With PBEsol+SOC, we obtain for MnFe2Al3 (space group P4/mmm) a mean density of states in a window of roughly ±0.4 eV centred on EF of 0.988 states/eV per atom, a highest spin magnetic moment among all atomic sites of 2.121 μ_B and a largest magnitude of the atomic orbital moment μL of 0.043 μ_B.
Calculations on AlIr4Si2SnSr4 (space group I4mm) with DFT (LDA) yield a mean density of states in a window of roughly ±0.4 eV centred on EF of 0.534 states/eV per atom.
Calculations on Al3Co4In3Mn2 (space group I4/mmm) with DFT-HSE06 yield a mean density of states in a window of roughly ±0.4 eV centred on EF of 0.341 states/eV per atom, a spin polarization P close to the Fermi level of -48.01 % and a highest spin magnetic moment among all atomic sites of 4.311 μ_B.
With DFT (LDA), we obtain for CuAl (space group Pm-3m) a mean density of states in a window of roughly ±0.4 eV centred on EF of 0.316 states/eV per atom.
Calculations on Bi2InSr (space group C2/m) with DFT-HSE06 yield a mean density of states in a window of roughly ±0.4 eV centred on EF of 0.396 states/eV per atom.
Calculations on MgNiPdAl (space group I4/mmm) with DFT-r2SCAN yield a mean density of states in a window of roughly ±0.4 eV centred on EF of 0.422 states/eV per atom, a maximum zone-centre phonon frequency ω_max of the modelled cell of 334.6 cm^-1 and an energy of mixing ΔE_mix (reference states: MgNi2Al and MgPd2Al, both in space group P4/mmm) of 25.95 meV/atom.
Calculations on Fe6Ge2SiSn3 (space group Immm) with TM yield a mean density of states in a window of roughly ±0.4 eV centred on EF of 0.649 states/eV per atom.
With PBEsol+SOC, we obtain for Au4Nb3V (space group I4/mmm) a mean density of states in a window of roughly ±0.4 eV centred on EF of 0.941 states/eV per atom, a highest spin magnetic moment among all atomic sites of 1.089 μ_B and a largest magnitude of the atomic orbital moment μL of 0.010 μ_B.
With DFT-HSE06, we obtain for BaSrAg2Ge6 (space group Amm2) a mean density of states in a window of roughly ±0.4 eV centred on EF of 0.233 states/eV per atom, a maximum zone-centre phonon frequency ω_max of the modelled cell of 213.1 cm^-1 and an energy of mixing ΔE_mix (reference states: SrAgGe3 and BaAgGe3, both in space group I4mm) of 1.448 meV/atom.
When MnPd (CuAuI type, P4/mmm) is measured, the ordered moment is 4.4 μB (for Mn, 298 K, neutron diffraction). With DFT (LDA), we obtain for L10 MnPd (space group P4/mmm) a mean density of states in a window of roughly ±0.4 eV centred on EF of 0.518 states/eV per atom and a highest spin magnetic moment among all atomic sites of 3.601 μ_B.
Calculations on AlGaGe2Nb3Ta5 (space group P1) with DFT-PBEsol yield a mean density of states in a window of roughly ±0.4 eV centred on EF of 0.639 states/eV per atom, a Hill shear modulus of 115.2 GPa, an E_VRH of 289.7 GPa, a maximum zone-centre phonon frequency ω_max of the modelled cell of 414.8 cm^-1, an energy of mixing ΔE_mix (reference states: Ta8AlGaGe2 and Nb8AlGaGe2, both in space group P422) of -1.617 meV/atom and a Poisson's ratio νH in the Hill approximation of 0.257.
With DFT-r2SCAN, we obtain for Ge4S7Te (space group R3m) a mean density of states in a window of roughly ±0.4 eV centred on EF of 0.230 states/eV per atom, a Hill shear modulus of 24.48 GPa, an E_VRH of 63.71 GPa, an elastic stiffness c11 of 89.02 GPa, an elastic stiffness c12 of 36.44 GPa and an elastic stiffness c13 of 29.63 GPa.
Calculations on GaInO8W2 (space group Imm2) with DFT-PBEsol (remark: doubtful: a missing or small moment may come from starting with too little spin, or none) yield a mean density of states in a window of roughly ±0.4 eV centred on EF of 0.444 states/eV per atom.
With r2SCAN+D3(BJ), we obtain for B4Lu3Y (space group Cm) a mean density of states in a window of roughly ±0.4 eV centred on EF of 0.551 states/eV per atom and an energy of mixing ΔE_mix (reference states: YB and LuB, both in space group Cmcm) of 4.566 meV/atom.
Calculations on Fe3S4 (space group Fd-3m) with PBEsol+SOC (remark: doubtful) yield a mean density of states in a window of roughly ±0.4 eV centred on EF of 0.950 states/eV per atom, a highest spin magnetic moment among all atomic sites of 1.441 μ_B and a largest magnitude of the atomic orbital moment μL of 0.058 μ_B.
With DFT-HSE06, we obtain for TiTa2V3N6 (space group P3m1) (on the lattice of TiTa2Nb3N6) a mean density of states in a window of roughly ±0.4 eV centred on EF of 0.097 states/eV per atom, a spin polarization P close to the Fermi level of -13.75 % and a highest spin magnetic moment among all atomic sites of 0.674 μ_B.
With DFT (LDA), we obtain for AgAu2In (space group P4/mmm) a mean density of states in a window of roughly ±0.4 eV centred on EF of 0.287 states/eV per atom.
With DFT-r2SCAN, we obtain for Ruddlesden-Popper Ba4O10Pb3 a mean density of states in a window of roughly ±0.4 eV centred on EF of 0.357 states/eV per atom.
With DFT-HSE06, we obtain for lanthanum monogermanide (space group P21/m) a mean density of states in a window of roughly ±0.4 eV centred on EF of 0.604 states/eV per atom and a maximum zone-centre phonon frequency ω_max of the modelled cell of 178.7 cm^-1.
Calculations on Ga7NSb6 (space group R3m) with DFT-HSE06 yield a mean density of states in a window of roughly ±0.4 eV centred on EF of 0.080 states/eV per atom.
With N12, we obtain for Sc6Co3NiZn2 (space group I4mm) a mean density of states in a window of roughly ±0.4 eV centred on EF of 0.673 states/eV per atom, a spin polarization P close to the Fermi level of 2.40 %, a highest spin magnetic moment among all atomic sites of 0.377 μ_B and an energy of mixing ΔE_mix (reference states: Sc3Co2Zn and Sc3Ni2Zn, both in space group P4/mmm) of 2.632 meV/atom.
Calculations on Bi8Pd3Rh (space group C2/m) with DFT-r2SCAN yield a mean density of states in a window of roughly ±0.4 eV centred on EF of 0.374 states/eV per atom and a maximum zone-centre phonon frequency ω_max of the modelled cell of 112.1 cm^-1.
Calculations on Au2KTe2Tl (space group C2/m) with DFT (LDA) yield a mean density of states in a window of roughly ±0.4 eV centred on EF of 0.072 states/eV per atom.
With vdW-DF2, we obtain for vanadium disulfide (space group R-3m) a mean density of states in a window of roughly ±0.4 eV centred on EF of 0.790 states/eV per atom, a spin polarization P close to the Fermi level of 50.32 % and a highest spin magnetic moment among all atomic sites of 0.978 μ_B.
With DFT (LDA), we obtain for C4Cd7Mg (space group P-43m) a mean density of states in a window of roughly ±0.4 eV centred on EF of 0.115 states/eV per atom.
With DFT-HSE06, we obtain for Sc4InAl (space group Amm2) a mean density of states in a window of roughly ±0.4 eV centred on EF of 0.873 states/eV per atom.
Calculations on Mg2Ni (space group C2/m) with OFR2 yield a mean density of states in a window of roughly ±0.4 eV centred on EF of 0.486 states/eV per atom.
Calculations on HfPd2Au (space group Fmmm) with DFT-r2SCAN yield a mean density of states in a window of roughly ±0.4 eV centred on EF of 0.288 states/eV per atom.
With r2SCAN+rVV10, we obtain for O4Sc4SiSn (space group Cmmm) a mean density of states in a window of roughly ±0.4 eV centred on EF of 0.173 states/eV per atom.
With BEEF-vdW, we obtain for InNi2Sn (space group P-6m2) a mean density of states in a window of roughly ±0.4 eV centred on EF of 0.555 states/eV per atom.
With DFT-PBEsol, we obtain for NbTa3Ru2 (space group Amm2) a mean density of states in a window of roughly ±0.4 eV centred on EF of 0.790 states/eV per atom, a Hill shear modulus of 89.87 GPa, an E_VRH of 240.6 GPa, a maximum zone-centre phonon frequency ω_max of the modelled cell of 247.4 cm^-1, a Poisson's ratio νH in the Hill approximation of 0.339 and a longitudinal sound speed in the polycrystalline material of 5.060 km/s.
With DFT-r2SCAN, we obtain for CrV5 (space group Cmmm) a mean density of states in a window of roughly ±0.4 eV centred on EF of 1.321 states/eV per atom.